Computed values

Formula, Symmetry, Theory, Bulk modulus [GPa]
SnNa2BrCl3, Imm2, r2SCAN, 18
BaCaMgTe3 (barium calcium magnesium telluride), R3m, r2SCAN, 32
Be12BC5, P4/nmm, r2SCAN, 196
LaZn2Ga2 intermetallic, I4/mmm, PBEsol, 83
LuBiCl6 (lutetium bismuth chloride), C2, r2SCAN, 9
CuTaSe2 (copper tantalum selenide), P63mc, r2SCAN, 112
LiMgPdSn-type AlCoMnV, -, r2SCAN, 229
Sr3CaCo4N4, Pmmm, r2SCAN, 93
SnBa2SbO6, P4/mmm, r2SCAN+rVV10, 154
CdSn2I6 (cadmium tin iodide), C2/m, r2SCAN+rVV10, 20
W2TeSeS2, Cm, r2SCAN+rVV10, 49
Sc2HfN3 (scandium hafnium nitride), Immm, r2SCAN, 236
GdFeNi4, P6/mmm, r2SCAN, 152
NaPtHg intermetallic, F-43m, r2SCAN, 59
TlFeO2 (thallium iron oxide), P212121, r2SCAN+U, 53
AgPbO2 (silver lead oxide), R-3m, r2SCAN, 88
Mg2TiWN4 (magnesium titanium tungsten nitride), I-4m2, r2SCAN, 254
ScTiO5B, Cc, r2SCAN, 177
Al3SbTe3, Amm2, r2SCAN+rVV10, 31
PaOs3B (protactinium osmium boride), Pm-3m, r2SCAN+rVV10, 294
WMgHoLiN4, Pna21, r2SCAN, 87
K2SnSi3O9·H2O, P212121, r2SCAN, 54
La3B15H2, I4/mmm, r2SCAN, 145
Cs3Ga2Sb3 (cesium gallium antimonide), P-62m, r2SCAN+rVV10, 19